Crystal	Symmetry	Case	Method	Remark	Result
Ge4SeS3	P-1	interstitial Ta, an ordered alloy	DD-RSH-CAM	this charge state isn't settled	shortest Ta–S bond length, q = +5 2.36 angstrom; shortest Ta–S bond length, q = +4 2.38 angstrom; shortest Ta–S bond length, q = +3 2.47 angstrom; shortest Ta–S bond length, q = +2 2.44 angstrom; shortest Ta–S bond length, q = 0 2.46 angstrom; shortest Ta–S bond length, q = -1 2.50 angstrom
galena (PbS)	-	Ta replacing Pb	HSE	-	shortest Ta–S bond length, q = +3 2.45 angstrom; Ta off-site displacement, q = +3 0.00 angstrom